Ge on Hf's site near the interface of monoclinic HfO2(001) on amorphous SiO2, 0.5 Å into the monoclinic HfO2 from interface 2, at a site bonded to 7 O
functional: HISS
remark: one site in one model; a metastable level in HSE06; the same calculation in HSE06 missed its lab check
(0/-1) charge transition level above the VBM of monoclinic HfO<sub>2</sub>: 5.33 eV
(-1/-2) charge transition level above the VBM of monoclinic HfO<sub>2</sub>: 4.44 eV